Calculated properties

Formula, Theory, Remark, Activation energy for vacancy–solute exchange [eV], Frequency prefactor [THz], Activation energy Ea of the impurity diffusion coefficient [eV], log₁₀ D_solute (cm²/s)
Bi in Ag at 415 °C and −0.5 GPa, VASP (PBE), positive pressure is hydrostatic tension, 0.359, 1.73, 1.23, -11.03